Simulation summary

acid (H3O⁺) hydrolysis of the Ge–O bond of the Ge silicate cluster model GeF3–OSi(OH)3 in water, associative pathway, 3 additional explicit waters, etchant concentration 1 mol/L / ωB97M-V/C-PCM//B3LYP-D4 (remark: this method missed its lab check) / ΔG of the reactant complex vs. separated reactants (25 °C): 51.1 kJ mol⁻¹ / Gibbs free energy difference ΔG at 25 °C of transition state 1 (Ge-O formation accompanied by H transfer) with respect to the sum of the isolated reactants: 44.6 kJ mol⁻¹ / relative Gibbs energy of intermediate 1 (adduct, 25 °C, separated reactants = 0): 20.0 kJ mol⁻¹ / free energy of the second transition state (formation of the Ge–O bond) relative to the isolated reactants at 25 °C: 23.8 kJ mol⁻¹ / Gibbs free energy change from the separated reactants to the second intermediate, an adduct, at 25 °C: 4.4 kJ mol⁻¹ / ΔG(INT3, adduct) vs. separated reactants at 25 °C: -2.4 kJ mol⁻¹
wet-etch step in which H2SO4 in water breaks the Ga-N bond of the GaN cluster model Ga(OH)2(H2O)-NHGa(OH)2(H2O), extra explicit H2O: 3, etchant: 1 mol/L, preassociated, pathway: metal binds incoming ligand first / ωB97M-V/SMD//B3LYP-D4 (remark: this method missed its lab check; includes the metal's uptake of water; the metal may hold too few waters; forms with a further bridge, which can be much lower, were left out) / ΔG of the reactant complex vs. separated reactants (25 °C): -57.4 kJ mol⁻¹ / Gibbs free energy of the first transition state (Ga-O bond formation) relative to the separated reactants at 25 °C: -42.6 kJ mol⁻¹ / Gibbs free energy of the intermediate (bond intact, new non-water ligand on the metal) relative to the separated reactants at 25 °C: -82.7 kJ mol⁻¹ / Gibbs free energy change from the separated reactants to the product complex at 25 °C: -92.8 kJ mol⁻¹
Si(NH2)2(OH)-NHSiH3 + H3O⁺ acid hydrolysis reaction in water (Si–N cleavage, silicon nitride cluster model), +1 explicit H2O, [etchant] = 1 M, associative route / DLPNO-CCSD(T)/CBS//B3LYP-D4 plus ωB97M-V/SMD solvation (remark: this method missed its lab check; with so few waters the separated reactants lie too high, so the etchant seems too reactive) / ΔG of the reactant complex vs. separated reactants (25 °C): -43.8 kJ mol⁻¹ / Gibbs free energy of the first transition state (Si-O bond formation) relative to the separated reactants at 25 °C: -26.8 kJ mol⁻¹ / relative Gibbs energy of intermediate 1 (adduct, 25 °C, separated reactants = 0): -36.6 kJ mol⁻¹ / TS2 free energy vs. free reactants (2 H transfers, 25 °C): 1.5 kJ mol⁻¹ / Gibbs free energy change from the separated reactants to the second intermediate, an adduct, at 25 °C: -101.5 kJ mol⁻¹ / G(TS3, 2 H transfers) − ΣG(isolated reactants) at 25 °C: 2.2 kJ mol⁻¹
aqueous cleavage of the Al-N bond of Al(OH)2(H2O)-NHAl(OH)2(H2O) (a cluster model of AlN) by H2O2 (keeping its O-O bond), explicit solvation by 3 further H2O, 1 mol dm⁻³ etchant, mechanism in which the metal first coordinates the new ligand / LC-ωPBE-D3(BJ)/SMD//B3LYP-D4 (remark: this method missed its lab check; includes the metal's uptake of water; the metal may hold too few waters; forms with a further bridge, which can be much lower, were left out) / ΔG of the reactant complex vs. separated reactants (25 °C): -10.4 kJ mol⁻¹ / Gibbs free energy of the first transition state (Al-O bond formation and 2 H transfers) relative to the separated reactants at 25 °C: 31.0 kJ mol⁻¹ / Gibbs free energy of the intermediate (bond intact, new non-water ligand on the metal) relative to the separated reactants at 25 °C: 2.4 kJ mol⁻¹ / relative Gibbs energy of TS2 (Al-N cleavage and H transfer, 25 °C, separated reactants = 0): 63.6 kJ mol⁻¹ / Gibbs free energy change from the separated reactants to the product complex at 25 °C: -38.9 kJ mol⁻¹
silicon–bromine bond cleavage by HF in aqueous media on a halogen-etched silicon surface modeled as a Si(SiH3)3–Br cluster, associative pathway, 4 additional explicit waters, etchant concentration 1 mol/L / r2SCAN-D4/SMD//B3LYP-D4 (remark: this method missed its lab check) / ΔG of the reactant complex vs. separated reactants (25 °C): 33.2 kJ mol⁻¹ / G(adduct intermediate) − G(separated reactants) at 25 °C: -1.2 kJ mol⁻¹ / Gibbs free energy change from the separated reactants to the product complex at 25 °C: -19.3 kJ mol⁻¹
Si–H bond of SiH2(GeH3)–H, a SiGe cluster model, cleaved by HF with H3O⁺ in water, reactants plus 3 explicit H2O, preformed etchant complex conc. 1 M, direct non-adduct route / PBE0-D3(BJ)/SMD//B3LYP-D4 (remark: this method missed its lab check) / ΔG of the reactant complex vs. separated reactants (25 °C): 27.7 kJ mol⁻¹ / Gibbs energy of the activated complex minus that of the isolated reactants at 25 °C (Si–F formation and Si–H rupture with 3-fold hydrogen transfer): 94.3 kJ mol⁻¹ / Gibbs free energy change from the separated reactants to the product complex at 25 °C: -31.2 kJ mol⁻¹
wet-etch step in which HF in water breaks the Ge-O bond of the GeO2 cluster model Ge(OH)3-OGe(OH)3, associative pathway, 2 additional explicit waters, etchant concentration 1 mol/L / PBE0-D3(BJ)/SMD//B3LYP-D4 (remark: this method missed its lab check) / ΔG of the reactant complex vs. separated reactants (25 °C): 9.5 kJ mol⁻¹ / Gibbs free energy difference ΔG at 25 °C of transition state 1 (Ge-F formation accompanied by H transfer) with respect to the sum of the isolated reactants: 40.3 kJ mol⁻¹ / relative Gibbs energy of intermediate 1 (adduct, 25 °C, separated reactants = 0): 24.8 kJ mol⁻¹ / Gibbs free energy change from the separated reactants to the second intermediate, an adduct, at 25 °C: 16.7 kJ mol⁻¹ / Gibbs free energy change from the separated reactants to the product complex at 25 °C: 10.6 kJ mol⁻¹
Si-Si back-bond oxidation of edge Si(OH)2-Si on an H-saturated Si10 cluster mimicking a (100) silicon face, by H2O2 and F⁻ in water, +3 explicit H2O, [preassociated etchant] = 1 M, stepwise oxidation / LC-ωPBE-D3(BJ)/SMD//B3LYP-D4 (remark: this method missed its lab check) / ΔG of the reactant complex vs. separated reactants (25 °C): -3.5 kJ mol⁻¹ / Gibbs free energy of the first transition state (Si-F bond formation) relative to the separated reactants at 25 °C: 40.5 kJ mol⁻¹ / relative Gibbs energy of intermediate 1 (adduct, 25 °C, separated reactants = 0): 24.9 kJ mol⁻¹ / Gibbs free energy of TS2 (Si–Si bond cleavage) relative to the separated reactants at 25 °C: 46.4 kJ mol⁻¹ / ΔG of the second intermediate vs. separated reactants (bond broken, new group bound to the center, 25 °C): 31.1 kJ mol⁻¹ / Gibbs energy of the third transition state relative to the separated reactants (Si-O forms, O-O breaks and 2 H transfers, 25 °C): 105.0 kJ/mol
Si(OH)3-Si(SiH3)(GeH3)2/HF2⁻ etch reaction (SiGe cluster model, Si-Si bond breaking, aqueous), associative pathway, 3 additional explicit waters, etchant concentration 1 mol/L / PBE0-D3(BJ)/SMD//B3LYP-D4 (remark: this method missed its lab check) / ΔG of the reactant complex vs. separated reactants (25 °C): 1.1 kJ mol⁻¹ / Gibbs free energy of the first transition state (Si-F bond formation) relative to the separated reactants at 25 °C: 56.7 kJ mol⁻¹ / relative Gibbs energy of intermediate 1 (adduct, 25 °C, separated reactants = 0): 31.9 kJ mol⁻¹ / Gibbs free energy of TS2 (Si–Si bond cleavage) relative to the separated reactants at 25 °C: 39.4 kJ mol⁻¹ / ΔG of the second intermediate vs. separated reactants (bond broken, new group bound to the center, 25 °C): 6.7 kJ mol⁻¹ / TS3 free energy referenced to the free reactants (H transfer, 25 °C): 13.1 kJ mol⁻¹
aqueous cleavage of the Si-O bond of Si(OH)3-OSO2OH (a cluster model of SiO2 in sulfuric acid) by H2PO4⁻, associative pathway, 3 additional explicit waters, etchant concentration 1 mol/L / r2SCAN-D4/SMD//B3LYP-D4 (remark: this method missed its lab check) / ΔG of the reactant complex vs. separated reactants (25 °C): -71.1 kJ mol⁻¹ / Gibbs free energy of the first transition state (Si-O bond formation) relative to the separated reactants at 25 °C: -41.2 kJ mol⁻¹ / G(adduct intermediate) − G(separated reactants) at 25 °C: -60.2 kJ mol⁻¹ / ΔG of TS2 vs. separated reactants (Si–O cleavage, 25 °C): -47.1 kJ mol⁻¹ / Gibbs free energy change from the separated reactants to the product complex at 25 °C: -96.8 kJ mol⁻¹
Ge–O bond-breaking reaction in acid hydrolysis of SiGe oxide with H3O⁺(aq), modeled by the Ge(OH)3-OSiH3 cluster, associative pathway, 6 additional explicit waters, etchant concentration 1 mol/L / PBE0-D3(BJ)/SMD//B3LYP-D4 (remark: this method missed its lab check; probably too high, as the hydronium must stay beside the bond) / ΔG of the reactant complex vs. separated reactants (25 °C): 14.8 kJ mol⁻¹ / Gibbs free energy of the first transition state (Ge-O bond formation) relative to the separated reactants at 25 °C: 38.5 kJ mol⁻¹ / relative Gibbs energy of intermediate 1 (adduct, 25 °C, separated reactants = 0): 40.1 kJ mol⁻¹ / Gibbs free energy change from the separated reactants to the second intermediate, an adduct, at 25 °C: 45.1 kJ mol⁻¹ / TS3 free energy relative to infinitely separated reactants (Ge–O scission with 2 H transfers, T = 25 °C): 48.7 kJ mol⁻¹ / Gibbs free energy change from the separated reactants to the product complex at 25 °C: 19.7 kJ mol⁻¹
wet-etch step in which H3PO4 in water breaks the W-O bond of the WO3 cluster model WO2(OH)-OWO2OH, microsolvated with 1 extra explicit H₂O, c(etchant) = 1 mol L⁻¹, new group adds to the metal first / LC-ωPBE-D3(BJ)/SMD//B3LYP-D4 (remark: this method missed its lab check; includes the metal's uptake of water; the metal may hold too few waters; forms with a further bridge, which can be much lower, were left out) / ΔG of the reactant complex vs. separated reactants (25 °C): -14.6 kJ mol⁻¹ / Gibbs free energy of the first transition state (W-O bond formation) relative to the separated reactants at 25 °C: -13.6 kJ mol⁻¹ / free-energy difference at 25 °C (first intermediate, with the bond intact and a non-water entering group attached to the metal, minus separated reactants): -35.0 kJ mol⁻¹ / free energy of the second transition state (formation of the W–O bond) relative to the isolated reactants at 25 °C: -18.6 kJ mol⁻¹ / ΔG of the second intermediate vs. separated reactants (bond intact, new ligand other than H2O on the metal, 25 °C): -24.5 kJ mol⁻¹ / Gibbs energy ΔG of the W–O bond-breaking transition state TS3 at 25 °C referenced to infinitely separated reactants: 3.3 kJ mol⁻¹